When a nitrogen–yttrium defect pair (N$_\text{O}$–Y$_\text{Zr}$) in ZrHfO$_{4}$ (space group Pc) (polar orthorhombic phase, Hf and Zr in alternate (001) planes, charge +2, at a 3-fold site of O, C1 symmetry, local vibrational mode: the only one) is calculated with HSE06 at r²SCAN's lattice (remark: its lab check passed, but had no case like this; the structure may be metastable in r2SCAN), the harmonic wavenumber is 998 cm-1. We ran rev-vdW-DF2 on r²SCAN+rVV10 geometries on one Al atom on free-standing pristine monolayer 1H-WSe2, at 4% biaxial tension (remark: not checked against measurements; at its deepest site the atom has taken the place of one W, which it pushed off) and found that its barrier to pass through the sheet from its deepest site is 1.40 eV. When an O atom (bonded to 3 In; 2.75 Å from the defect) at an O vacancy holding two H (charge 0; as two H on metals; the missing O was bonded to 2 In and 1 Ga; nearest metals Ga at 1.9 Å, In at 2.0 Å, In at 2.1 Å, In at 3.4 Å and In at 3.8 Å) in amorphous In-Ga oxide (In:Ga = 2:1) is calculated with HSE06 on r²SCAN geometries (remark: such values missed their lab check; a learned potential made the glass; the structure isn't a minimum in HSE06; includes a lasting rearrangement of the glass), the quadrupole coupling C_Q of ¹⁷O is 4.05 MHz. When the reaction Ti(N(CH3)2)2Cl2* + H* → Ti(N(CH3)2)2Cl* + HCl* on Al-terminated Al3Ti(110) precovered with 17.1 H per nm² (A = 1.4 nm²) is calculated with RPBE//rev-vdW-DF2 (remark: the layer rearranges into a higher form than its reference, and a lower one may exist; the search may have missed a lower arrangement of the layer; only an estimate, as no saddle converged), the activation barrier from the separately adsorbed reactants is 2.40 eV and the energy of the transition state less that on the clean surface, both relative to the gas is 1.51 eV. We ran optB88-vdW//rev-vdW-DF2 on the reaction Mo(N(CH3)2)4(g) + NH3(g) → MoN(s) + 4 CH3NCH2(g) + 7/2 H2(g) (remark: this method missed its lab check, putting depositions too far uphill) and found that its electronic reaction energy is 2.99 eV, its reaction free energy with each gas at 1 bar (200 °C) is -1.62 eV, its reaction free energy with each gas at 1 bar (300 °C) is -2.37 eV and its reaction free energy with each gas at 1 bar (400 °C) is -3.14 eV. We ran PBEsol on rescaled r²SCAN geometries on a substrate-free layer, 2.94 nm thick, parallel to the (110) plane of MoSi$_{2}$ (space group I4/mmm) (thickness: 13 atomic layers, top-side adsorbate: ordered N at 5.6 atoms/nm², temperature: 300 K, transport direction: [1$\bar{1}$$\bar{1}$]) (remark: not checked against measurements) and found that its ballistic conductance per width is 7.37 G₀/nm, its ballistic conductance per cross-sectional area is 0.194 ×10¹⁵ S/m², its ratio to the bulk's ballistic conductance per area is 1.25, its ratio to the bulk's conductivity (at the same constant relaxation time) is 0.857 and its ratio to the clean film's ballistic conductance (along the same crystal direction) is 0.815. We ran r²SCAN on monoclinic (P21/c) Hf0.5Zr0.5O2 with C on 3.12% of the anion sites and compensating vacancies on 3.12% of the O sites (stress-free, one quasi-random Hf16Zr16C2O60 cell) (remark: not checked against measurements) and found that its energy relative to the polar Pca21 phase is -50.0 meV per formula unit. We ran HSE on W on Sn's site in rutile SnO2 (space group P42/mnm) (charge +1, spin 1/2, about D2h symmetry, nucleus: O with 3 Sn at 2.05 to 2.06 Å, 4.98 Å from the atom with the most spin, mean of 4 alike) (remark: sensitive to the k-mesh; rough, as it's sensitive to the k-mesh) and found that its isotropic ¹⁷O hyperfine coupling a is -0.79 MHz and its axial ¹⁷O hyperfine coupling b (A∥ = a + 2b) is -0.55 MHz.